DFT results

MoWZr2S8 (P3m1, No. 156) was studied in PBE+D3(BJ), where its average volume per atom equals 19 A^3/atom.